Calculated properties

[r2SCAN, of the electrons alone, at long wavelengths] Na₂B₂Se₇ (space group C2/c): birefringence = 0.601, index of refraction = 2.388
[r2SCAN, of the electrons alone, at long wavelengths] HfCs₂F₆ (space group P3̄m1): birefringence = 0.025, index of refraction = 1.512
[r2SCAN, of the electrons alone, at long wavelengths] SnICl (space group P2₁/m): birefringence = 0.393, index of refraction = 2.428
[HSE06, of the electrons alone, at long wavelengths] Li2Be(CN2)2 (space group P42/mcm): birefringence = 0.487, index of refraction = 1.611
[r2SCAN, of the electrons alone, at long wavelengths] AuTlCl₄ (space group C2/c): birefringence = 0.158, index of refraction = 2.045
[r2SCAN, of the electrons alone, at long wavelengths] ScOF (space group R3̄m): birefringence = 0.108, index of refraction = 1.920
[r2SCAN, of the electrons alone, at long wavelengths] KB₃O₅ (space group Cm): birefringence = 0.070, index of refraction = 1.451
[r2SCAN, of the electrons alone, at long wavelengths] TlSbO₃ (space group Fd3̄m): birefringence = 0.000, index of refraction = 2.450
[r2SCAN, of the electrons alone, at long wavelengths] LiScS₂O₈ (space group P4̄): birefringence = 0.011, index of refraction = 1.494 [experiment: LiScS2O8 (phase not stated): refractive index = 1.54 (single crystal, at 589 nm, least principal value)]
[r2SCAN, of the electrons alone, at long wavelengths] CdAc₂Se₄ (space group Fd3̄m): birefringence = 0.000, index of refraction = 2.415
[r2SCAN, of the electrons alone, at long wavelengths] ZrOF2·6H2O (space group P2/m): birefringence = 0.182, index of refraction = 1.534
[r2SCAN, of the electrons alone, at long wavelengths] InTl₂Br₂Cl (space group P3̄m1): birefringence = 0.036, index of refraction = 2.446
[r2SCAN, of the electrons alone, at long wavelengths] Hg₂GeSe₄ (space group I4̄): birefringence = 0.112, index of refraction = 3.071
[r2SCAN, of the electrons alone, at long wavelengths] Tl₄I₄O₃ (space group Cm): birefringence = 0.113, index of refraction = 2.340
[r2SCAN, of the electrons alone, at long wavelengths] ordered Hg₀.₅Cd₀.₅S (space group Ibam): birefringence = 0.475, index of refraction = 2.512
[r2SCAN, of the electrons alone] CuC₂N₃ (space group Cmcm): birefringence = 0.918, index of refraction = 2.097